Computed values

A surface O atom (bonded to Si, and to Al of the adsorbate; 0.4 Å below the adsorbate-free surface's top heavy atom) beside the adsorbed product of the step O-AlCl2* + H2O → O-AlCl(OH)* + HCl (earlier: AlCl3 monomer binds at O-H and loses Cl as HCl) on α-cristobalite SiO2(101) with 4.9 single silanols per nm² (coverage 0.61 per nm²) was studied in PBEsol ΔSCF on r²SCAN+rVV10 geometries (remark: its lab check passed, but had no case like this; the product may have lower forms), where its BE(O 1s) relative to E_vac of the surface prior to adsorption (single-line experimental calibration) equals 537.10 eV and its binding energy offset of the oxygen 1s photoemission peak from the substrate's own peak equals -0.84 eV.